r2SCAN molecular dynamics gives the recoil ejection of Cl from the surface of (100) surface of molybdenum, initially bare, with 20.2 chlorine atoms added per square nanometer (0.79 nm² slab at 0 K, Cl launched at 5.484 eV along the outward normal from 2.27 Å below the top atom, 1 bond to substrate Mo, single run) an outward normal displacement of Cl at t = 80.87 fs of 3.57 Å, an outward normal displacement of Cl at t = 96.6 fs of 4.08 Å, an outward normal displacement of Cl at t = 113.69 fs of 4.58 Å, an outward normal displacement of Cl at t = 132.02 fs of 5.07 Å and an outward normal displacement of Cl at t = 151.3 fs of 5.55 Å.

r2SCAN molecular dynamics gives the recoil ejection of Cl from the surface of initially bare TiN(111), ending in Ti, then modified (N replaced by 3 Cl: 1.1 per nm²) (individual trajectory of chlorine recoiling perpendicularly outward from the very top of the slab, initial kinetic energy 5.44 eV, 3 Cl–Ti bonds to the surface, 0 K, 0.93 nm² cell) an outward normal displacement of Cl at t = 9.78 fs of 0.52 Å, an outward normal displacement of Cl at t = 21.14 fs of 1.05 Å, an outward normal displacement of Cl at t = 34.5 fs of 1.58 Å, an outward normal displacement of Cl at t = 47.62 fs of 2.03 Å, an outward normal displacement of Cl at t = 64.46 fs of 2.51 Å and an outward normal displacement of Cl at t = 86.91 fs of 3.06 Å.

r2SCAN molecular dynamics gives the recoil ejection of Cl from the surface of initially bare Al(110), then modified (added Cl: 1.1 per nm²) (kick along the outward normal to the Cl atom, which has 1 Cl-Al bond to the surface and is outermost, 0.90 nm² cell at 0 K, one trajectory after a recoil of 4.867 eV) (remark: the fragment may still share charge with the slab where its flight was stopped) an outward normal displacement of Cl at t = 10.24 fs of 0.51 Å, an outward normal displacement of Cl at t = 22.39 fs of 1.04 Å, an outward normal displacement of Cl at t = 36.6 fs of 1.58 Å, an outward normal displacement of Cl at t = 50.4 fs of 2.02 Å, an outward normal displacement of Cl at t = 69.62 fs of 2.55 Å and an outward normal displacement of Cl at t = 91.81 fs of 3.09 Å.

r2SCAN molecular dynamics predicts that the recoil ejection of Cl from the surface of monolayer MoS₂ with 2.9 Cl per nm² added (Cl atom 4.29 Å below the topmost atom, with 2 Cl-Mo bonds to the surface, 4.789 eV recoil along the outward surface normal, 1.40 nm² cell, 0 K, single trajectory) has an outward normal displacement of Cl at t = 125.3 fs of 3.51 Å, an outward normal displacement of Cl at t = 159.27 fs of 4.05 Å, an outward normal displacement of Cl at t = 193.25 fs of 4.54 Å, an outward normal displacement of Cl at t = 227.22 fs of 5.01 Å, an outward normal displacement of Cl at t = 265.44 fs of 5.51 Å and an outward normal displacement of Cl at t = 307.9 fs of 6.03 Å.